When LaNaGeSe4 (#40) is calculated with r²SCAN with spin-orbit coupling, the valence-band-edge spin splitting calculated with r²SCAN is 6 meV, the αR (VBM, r2SCAN) is 0.15 eV Å, the proportion of spin along one axis at the top of the valence band (r2SCAN meta-GGA) is 100 %, the r²SCAN-calculated overall uniaxial share of spin polarisation at the valence band edge is 100 % and the conduction-band-edge spin splitting calculated with r²SCAN is 0.000 meV. When CuBiLi2I6 (#146) is calculated with r²SCAN with spin-orbit coupling, the valence-band-edge spin splitting calculated with r²SCAN is 2 meV, the αR (VBM, r2SCAN) is 0.01 eV Å, the conduction-band-edge spin splitting calculated with r²SCAN is 20 meV, the Rashba parameter at the conduction band minimum (r2SCAN) is 0.25 eV Å and the uniaxial spin fraction at the CB edge (r2SCAN) is 45 %.